First-principles data

When an Al atom (bonded to H and 2 C, and to 3 Rh of the surface) of intact adsorbed AlHMe2 on clean Rh(111) surface (adsorbed at an areal density of 1.01/nm²) is calculated with r2SCAN ΔSCF on r2SCAN+rVV10 geometries (remark: not checked against measurements; at best metastable, as a reacted form is lower), the core-level Al 2p3/2 binding-energy shift (relative to Al bonded to H and 2 C in gaseous AlHMe2, after adding the adsorbate-free surface's work function) is -1.86 eV, the initial-state part of the Al 2p3/2 shift (relative to Al bonded to H and 2 C in gaseous AlHMe2, after adding the adsorbate-free surface's work function) is 1.34 eV and the final-state (screening) part of the Al 2p3/2 shift (relative to Al bonded to H and 2 C in gaseous AlHMe2, after adding the adsorbate-free surface's work function) is -3.20 eV.
When an Al atom (bonded to 3 C, and to Si and Co of the surface) of intact adsorbed AlMe3 on bare CoSi2(111), ending in a Si-Co-Si trilayer (coverage 0.91 per nm²) is calculated with PBEsol ΔSCF on r2SCAN+rVV10 geometries (remark: not checked against measurements; at best metastable, as a reacted form is lower), the core-level Al 2p3/2 binding-energy shift (relative to Al bonded to 3 C in gaseous AlMe3, after adding the adsorbate-free surface's work function) is -1.58 eV.